substitutional B at a Si dangling-bond site back-bonded to three N atoms near the SiO₂/Si₃N₄ interface, 6.8 Å deep in a-Si₃N₄, measured from interface 1 by HISS (remark: one site in one model; a metastable level in HSE06; the same calculation in HSE06 missed its lab check) => (0/-1) charge transition level above the a-Si₃N₄ VBM 4.07 eV, (-1/-2) charge transition level above the a-Si₃N₄ VBM 3.20 eV